First-principles data

crystal	space group	system	method	remark	result
Nb3Cu2	I4/mmm	Hf substituting for Nb (next to 2 Cu and 12 Nb), 1 in 15	AM05	-	density of states within about 0.4 eV of the Fermi level 0.656 states/eV per atom
YAg8	I4/mmm	(1 1 0)-oriented surface, 12.4 Å thin film	HSE06	doubtful: it includes the strain energy of another functional's geometry	surface energy 0.8 J/m²
TiTaMnIr	F-43m	(1 1 0)-oriented surface, 8.7 Å thin film	PBEsol	-	density of states within about 0.2 eV of the Fermi level 0.674 states/eV per atom
Ti10Ga3As3	P-62m	-	HSE06	-	density of states within about 0.4 eV of the Fermi level 0.439 states/eV per atom
Ca6PtO8	Fm-3m	neutral O interstitial, 30-atom cell	PBEsol	-	onset of strong absorption (10 per μm) 3.143 eV; reflectance at 589 nm 15.16 %; refractive index at 589 nm 2.275; extinction coefficient at 589 nm 0.026; refractive index at 193 nm 1.399; extinction coefficient at 193 nm 0.877
Pb2CdSe2Te	P-3m1	-	LAK	-	computed band gap 0.9 eV
SrYZn2Ga2	P-3m1	neutral gallium antisite on the zinc site, 24-atom host supercell	r2SCAN+SOC	-	density of states within about 0.4 eV of the Fermi level 0.349 states/eV per atom
orthorhombic EuI2	Pbca	(0 1 0)-oriented surface, 14.8 Å thin film	HSEsol	-	electron affinity 3.0 eV
ScAl2	P6_3/mmc	(10-10)-oriented surface, 4.6 Å thin film	HISS	-	density of states within about 0.2 eV of the Fermi level 0.426 states/eV per atom
BeAg2SnS4	I-4	(100) surface, 8.4 Å film	PBEsol	-	ionization potential 5.2 eV
Al4AsSb3	P3m1	neutral vacant antimony site (site 2 of 3), 72-atom host supercell	r2SCAN+D3(BJ)	doubtful: the moment doesn't fit the electron count, so bands are partly filled on this k-mesh	computed widest gap near the Fermi level 0.362 eV; computed gap between filled and empty levels 0.000 eV
SrCaCo4B4	F222	-	PBEsol	-	energy of formation -0.3 eV per atom